Calculated properties

| Crystal | Space group | System | Functional | Remark | Result |
|---|---|---|---|---|---|
| Be4SO3 | Amm2 | (001) in-plane biaxial strain of +2%, no out-of-plane cell relaxation | r2SCAN | - | mean distance to the nearest neighbour 1.710 Å; shortest distance from Be to its first shell of neighbours 1.606 Å; longest distance from Be to its first shell of neighbours 1.827 Å |
| Pt2Ge | P63/mmc | fixed Ni2Ge cell | r2SCAN | - | mean distance to the nearest neighbour 2.370 Å; mean distance from the Pt site to its first shell of neighbours 2.564 Å |
| Cd3Mg2S5 | R-3m | fixed Mg2Pb3S5 cell | r2SCAN | - | mean distance to the nearest neighbour 2.832 Å; mean distance from the Cd site to its 6 nearest neighbours 2.869 Å |
| Na2SrPbCl6 | R3 | +1.12% shear strain between [11-20] and [1-100] | r2SCAN | - | mean distance to the nearest neighbour 2.785 Å; shortest distance from Sr to its first shell of neighbours 2.887 Å; longest distance from Sr to its first shell of neighbours 2.930 Å |
| LuScB2O6 | R-3 | +1% uniaxial strain along [0001], other dimensions held | HSE06 | - | mean distance to the nearest neighbour 1.539 Å; shortest distance from Sc to its first shell of neighbours 2.128 Å; longest distance from Sc to its first shell of neighbours 2.128 Å |
| Al4N3P | Cm | strained +2.25% in shear between [010] and [100] | HSE06 | - | mean distance to the nearest neighbour 1.953 Å; shortest distance from P to its first shell of neighbours 2.187 Å; longest distance from P to its first shell of neighbours 2.230 Å |
| Al3Ga2InAs6 | P3m1 | (0001) in-plane biaxial strain of +4.5%, no out-of-plane cell relaxation | HSE06 | - | mean distance to the nearest neighbour 2.519 Å; shortest distance from Ga to its first shell of neighbours 2.509 Å; longest distance from Ga to its first shell of neighbours 2.573 Å |
| CuRh2Hf3 | P4/mmm | fixed Hf3Co2Cu cell | r2SCAN | - | mean distance to the nearest neighbour 2.729 Å; mean distance from the Rh site to its 8 nearest neighbours 2.744 Å |
| KAs4O6Br | P6/mmm | fixed KAs4O6Cl cell | HSE06 | - | mean distance to the nearest neighbour 2.061 Å; mean distance from the Br site to its 24 nearest neighbours 3.723 Å |
| Au5YBa2S6 | C2/m | fixed Ba2YAg5S6 cell | PBEsol | - | mean distance to the nearest neighbour 2.559 Å; mean distance from the Au site to its first shell of neighbours 2.646 Å |
| Ga3MgCa | I-4m2 | fixed CaZnGa3 cell | r2SCAN | - | mean distance to the nearest neighbour 2.624 Å; mean distance from the Mg site to its 4 nearest neighbours 2.597 Å |
| VSe2 | P63/mmc | fixed VS2 cell | r2SCAN+D3(BJ) | - | mean distance to the nearest neighbour 2.430 Å; mean distance from the Se site to its 3 nearest neighbours 2.430 Å |
| TlK2RbBr4 | P2/m | fixed RbK2TlCl4 cell | r2SCAN | - | mean distance to the nearest neighbour 3.172 Å; mean distance from the Br site to its 6 nearest neighbours 3.204 Å |
| 1T-HfSe2 | - | strained +1.5% in shear between [1-100] and [0001] | HSE06+D3 | - | mean distance to the nearest neighbour 2.660 Å; shortest distance from Se to its first shell of neighbours 2.660 Å; longest distance from Se to its first shell of neighbours 2.660 Å |
| La2CaTiO6 | R-3 | on the lattice of La2PbTiO6 | HSE06 | - | mean distance to the nearest neighbour 2.132 Å; mean distance from the Ca site to its 6 nearest neighbours 2.412 Å |
| HgAlSBr | P3m1 | on the lattice of HgAlSCl | HSE06+D3 | - | mean distance to the nearest neighbour 2.591 Å; mean distance from the Br site to its first shell of neighbours 2.223 Å |
| Rb4Br2IClF4 | Amm2 | on the lattice of Cs4Br2IClF4 | r2SCAN | - | mean distance to the nearest neighbour 2.553 Å; mean distance from the Rb site to its 5 nearest neighbours 2.993 Å |
| Y4Sb2S3 | P-3m1 | on the lattice of Bi4Sb2S3 | r2SCAN+D3(BJ) | - | mean distance to the nearest neighbour 2.832 Å; mean distance from the Y site to its first shell of neighbours 2.867 Å |
| In4GaP3As2 | R3m | +3% uniaxial strain along [11-20], other dimensions held | r2SCAN | - | mean distance to the nearest neighbour 2.545 Å; shortest distance from Ga to its first shell of neighbours 2.461 Å; longest distance from Ga to its first shell of neighbours 2.554 Å |
| LiScAuAl | F-43m | on the lattice of LiScAuGa | r2SCAN | - | mean distance to the nearest neighbour 2.763 Å; mean distance from the Al site to its 8 nearest neighbours 2.763 Å |
| PtMo2W | Ama2 | fixed TiMo2Pt cell | r2SCAN | - | mean distance to the nearest neighbour 2.566 Å; mean distance from the W site to its 14 nearest neighbours 2.901 Å |
| Ni5Al | Cmmm | -4.5% uniaxial strain along [001], other dimensions held | r2SCAN | - | mean distance to the nearest neighbour 2.410 Å; shortest distance from Ni to its first shell of neighbours 2.401 Å; longest distance from Ni to its first shell of neighbours 2.502 Å |
| Ga4S4TeSe | Imm2 | - | r2SCAN | doubtful: two programs disagree under PBEsol | mean distance to the nearest neighbour 2.325 Å |
| BaPt3P | P4mm | on the lattice of SrPt3P | PBEsol | - | mean distance to the nearest neighbour 2.455 Å; mean distance from the Ba site to its 16 nearest neighbours 3.250 Å |